First-principles data

When a nanosheet of Hf3ZrSe4Te3S is calculated with DFT (PBE) (remark: doubtful: it includes the strain energy of another functional's geometry), the mixing energy relative to isostructural Hf4Se4Te3S and Zr4Se4Te3S sheets is -1.881 meV atom⁻¹.